Computed values

Task: estimate the RPBE-D3//r2SCAN+rVV10 result for GaMe3 adsorbed on Si(100)-(2×1), with one Br on each dimer atom (coverage 0.85 per nm², reacted: split into GaC2H6Br (with Br from the surface, unbound) and CH3 (on Si), 1 Ga-C bond opened) (remark: not checked against measurements; other products may be lower).
Answer: reactive adsorption energy relative to the gas-phase molecule (negative = exothermic) -1.24 eV

Q: What does ωB97X-D3(BJ) give for the complex of MoH2(O)2 with SiH3Cl formed when MoH(O)2Cl and SiH4 exchange ligands in the gas phase (singlet)?
A: The d(Mo–Cl) for the bond broken by the reaction is 2.66 Å, the Mayer bond order of the Mo–Cl bond broken in the reaction is 0.39, the d(Si–H) for the bond broken by the reaction is 2.57 Å, the Mayer bond order of the Si–H bond broken in the reaction is 0.04, the Mo–H distance (bond formed in the reaction) is 1.72 Å and the bond order (Mayer) of the Mo–H bond formed on going from reactants to products is 0.88.